First-principles data

Formula; Space group; System; Method; Remark; Result; experiment
monoclinic AgCuZr₄; C2/m; -; LDA (VWN); -; density of states within about 0.2 eV of the Fermi level 0.697 states/eV per atom; -
CrCo2Ge; Fm-3m; at 8 GPa; LDA; -; "density of states within about 0.2 eV of the Fermi level 0.773 states/eV per atom; mean Fermi velocity 1.632 10⁵ m/s; spin polarisation near the Fermi level 65.17 %; largest spin moment on one atom 1.902 μB"; -
1T-PtSe₂; -; at 1 GPa; TPSS; -; density of states within about 0.2 eV of the Fermi level 0.234 states/eV per atom; -
CaBe2Ge2; P4/nmm; -; PBE; -; density of states within about 0.2 eV of the Fermi level 0.140 states/eV per atom; -
Co2AgCu; P2/m; +2.25% biaxial strain in the (001) plane; SCAN; -; "density of states within about 0.2 eV of the Fermi level 0.532 states/eV per atom; mean Fermi velocity 4.593 10⁵ m/s; spin polarisation near the Fermi level -54.76 %; largest spin moment on one atom 1.949 μB"; -
hexagonal La₂Lu₂Sn₃; P-6m2; at 1.5 GPa; PBE; -; density of states within about 0.2 eV of the Fermi level 1.020 states/eV per atom; -
GaSn; P63/mmc; -; LDA; -; "density of states within about 0.2 eV of the Fermi level 0.407 states/eV per atom; mean Fermi velocity 11.25 10⁵ m/s"; -
tetragonal ordered Si₀.₅Sn₀.₅; I-4m2; at 6 GPa; r2SCAN; -; "density of states within about 0.2 eV of the Fermi level 0.358 states/eV per atom; mean Fermi velocity 13.21 10⁵ m/s"; -
FeCoB2; Pmn21; -1.5% biaxial strain in the (010) plane, other dimensions held; PBE; -; "density of states within about 0.2 eV of the Fermi level 0.583 states/eV per atom; spin polarisation near the Fermi level -65.50 %; largest spin moment on one atom 1.205 μB; energy relative to the unstrained cell 7.823 meV/atom; mean in-plane stress, positive in tension -11.02 GPa"; -
Sb; Pm-3m; -; PBE+D4; doubtful; density of states within about 0.2 eV of the Fermi level 0.493 states/eV per atom; -
trigonal Cu₂P₂Zr; P-3m1; -1.2% uniaxial strain along [0001]; r2SCAN; -; density of states within about 0.2 eV of the Fermi level 0.112 states/eV per atom; -
tetragonal As₂W; I4/mmm; -; vdW-DF-C09; -; density of states within about 0.2 eV of the Fermi level 0.678 states/eV per atom; -
tetragonal CuMo₂Ru; P4mm; on the lattice of Ti2RuCu; LDA; -; "density of states within about 0.2 eV of the Fermi level 1.051 states/eV per atom; mean Fermi velocity 2.506 10⁵ m/s"; -
Ni4SiPd3; Pm; no spin; PBE; -; density of states within about 0.2 eV of the Fermi level 1.304 states/eV per atom; -
Si2Sb2O; I4/mmm; on the lattice of Si2As2O; PBE; -; density of states within about 0.2 eV of the Fermi level 0.262 states/eV per atom; -
β-tin Ge; I4₁/amd; -; LDA; -; "density of states within about 0.2 eV of the Fermi level 0.382 states/eV per atom; mean Fermi velocity 13.78 10⁵ m/s"; -
TaMoS2Te2; P-6m2; +1.6% uniaxial strain along [0001]; vdW-DF-cx; -; "density of states within about 0.2 eV of the Fermi level 0.745 states/eV per atom; energy relative to the unstrained cell 0.708 meV/atom; uniaxial stress, positive in tension 0.854 GPa"; -
NbZrO4; P4/mmm; +3.6% uniaxial strain along [110]; LDA; -; density of states within about 0.2 eV of the Fermi level 0.687 states/eV per atom; -
hexagonal SSeSn; P-6m2; -; PBE+D3(BJ); -; density of states within about 0.2 eV of the Fermi level 0.417 states/eV per atom; -
trigonal CSn; P3m1; -; rev-vdW-DF2; -; density of states within about 0.2 eV of the Fermi level 0.230 states/eV per atom; -
rhombohedral CoFe; R-3m; -; LDA; -; "density of states within about 0.2 eV of the Fermi level 1.897 states/eV per atom; mean Fermi velocity 2.437 10⁵ m/s; spin polarisation near the Fermi level 15.94 %; largest spin moment on one atom 1.749 μB"; CoFe (Pm-3m): ordered moment 2.9 μB (for Fe)
tetragonal Ag₃CuNi₂Sn₂; P-4m2; -0.8% uniaxial strain along [100]; PBE; -; "density of states within about 0.2 eV of the Fermi level 0.449 states/eV per atom; energy relative to the unstrained cell 0.187 meV/atom; uniaxial stress, positive in tension -0.330 GPa"; -
trigonal Al₂CaGe₂; P-3m1; -; LAK; -; density of states within about 0.2 eV of the Fermi level 0.042 states/eV per atom; -
monoclinic LaNbS₄; Cm; at 0.5 GPa; PBE; doubtful; density of states within about 0.2 eV of the Fermi level 0.333 states/eV per atom; -